Calculations on the gas-phase dissociation WF6(NHMe2)⁻ (in loosely held pieces) → WF6⁻ + HNMe2 with ωB97M-V//ωB97X-D3(BJ) (remark: not checked against measurements) yield a dissociation energy (T = 0 K) of 0.27 eV.
Calculations on the gas-phase dissociation nBuSH⁻ (in loosely held pieces) → CH3CH2CH2CHSH⁻ + H (parent molecule: 1-butanethiol) with ωB97M-V//ωB97X-D3(BJ) (remark: not checked against measurements; the ion is at best metastable) yield a dissociation energy (T = 0 K) of 2.74 eV.
With ωB97M-V//ωB97X-D3(BJ), we obtain for the gas-phase dissociation Au(N2)⁺ (rearranged) → Au + N2⁺ (remark: not checked against measurements; unsure, as CCSD(T) disagrees) a dissociation energy (T = 0 K) of 8.06 eV.
With ωB97M-V//ωB97X-D3(BJ), we obtain for the unimolecular dissociation pathway Ta(CF<sub>3</sub>)Cl<sub>4</sub>⁻ → CF<sub>3</sub>⁻ + TaCl<sub>4</sub> in vacuum (remark: not checked against measurements) a dissociation energy (T = 0 K) of 3.19 eV.
Calculations on gas-phase elimination of atomic chlorine from MoOCl(OH)⁺ yielding MoO(OH)⁺ with ωB97M-V//ωB97X-D3(BJ) (remark: not checked against measurements) yield a dissociation energy (T = 0 K) of 3.48 eV.
With ωB97M-V//ωB97X-D3(BJ), we obtain for gas-phase bond cleavage in C<sub>2</sub>F<sub>5</sub>Br⁻ yielding C<sub>2</sub>F<sub>5</sub> + Br⁻ (parent molecule: bromopentafluoroethane) (remark: not checked against measurements) a dissociation energy (T = 0 K) of 0.66 eV.
With ωB97M-V//ωB97X-D3(BJ), we obtain for the gas-phase dissociation AuCl(CNMe)⁺ → Au(CNMe)⁺ + Cl (CNMe: methyl isocyanide) (remark: not checked against measurements) a dissociation energy (T = 0 K) of 1.71 eV.
With ωB97M-V//ωB97X-D3(BJ), we obtain for the gas-phase dissociation Co(CO)(NO)(SMe2)⁺ → Co(CO)(SMe2)⁺ + NO (remark: not checked against measurements; spin-contaminated) a dissociation energy (T = 0 K) of 0.85 eV.